vacuum-separated HfO2 (001) slab containing 6 cation planes and constructed from the non-centrosymmetric orthorhombic structure (space group Pca2_1), polarization along c, 1 F⁻ adsorbed on the positive surface and 1 O replaced by F on the negative surface per 26 Å² cell
functional: r²SCAN+rVV10
remark: the same calculation in HSE06 missed its lab check; the k-mesh can miss a band edge
ionization energy from the bulk VBM at the positive polar surface: 6.78 eV
depth of the bulk valence band maximum below the vacuum level of the negative polar face: 7.76 eV

a free-standing (100) film of 8 cation layers cut from tetragonal (P42/nmc) Hf0.5Zr0.5O2, indexed on a 3.6 × 3.6 × 5.2 Å cell, Hf and Zr in alternate planes, at -3% biaxial strain, bare
functional: HSE06 on r²SCAN+rVV10 geometries
remark: not checked against measurements; the film left that phase as it relaxed, and what it became depends on the search; the k-mesh can miss a band edge
ionization energy of the surface with the higher vacuum level: 7.11 eV
ionization energy of the surface with the lower vacuum level: 6.92 eV
electron affinity of the surface with the higher vacuum level: 2.48 eV
electron affinity of the surface with the lower vacuum level: 2.29 eV
calculated band gap (counting any surface states): 4.63 eV

free-standing (110) slab of tetragonal (P42/nmc) ZrO2 with 6 cation layers, H2O adsorbed on both surfaces at 2 per 26 Å² each, indexed to lattice parameters 3.6, 3.6 and 5.2 Å
functional: one-shot HSE06 on r²SCAN+rVV10 orbitals and geometries
remark: this method missed its lab check; sensitive to the arrangement of H; the k-mesh can miss a band edge
bulk-referenced ionization potential (average of the two surfaces): 6.81 eV

freestanding (11-20)-oriented α-Al2O3 (corundum structure, R-3c) film 6 cation layers thick, 2 O replaced with 2 NH per face per 36 Å² surface unit cell, indices based on a 4.8 × 4.8 × 13.0 Å unit cell
functional: one-shot HSE06 on r²SCAN+rVV10 orbitals and geometries
remark: not checked against measurements; sensitive to the arrangement of H; the k-mesh can miss a band edge
two-surface average ionization energy (IE): 6.31 eV
Eea averaged over the two sides: 1.43 eV
calculated band gap (counting any surface states): 4.88 eV